Simulation summary

Within PBEsol, FePdNiPt [P4/mmm] (-1.2% biaxial strain in the (001) plane) is found to have a mean atomic volume of 13 Å³ per atom.
Within r²SCAN, In2NSb [P-4m2] is found to have a mean atomic volume of 24 Å³ per atom.
Within PET-MAD-S 1.6+D3(BJ) (machine-learned potential), Ge3Si3N8 [R-3m] is found to have a mean atomic volume of 9 Å³ per atom.
MgZnSSe [P3m1] (-2% biaxial strain in the (0001) plane) was studied in MACE-MPA-0 (machine-learned potential), where its mean atomic volume equals 23 Å³ per atom.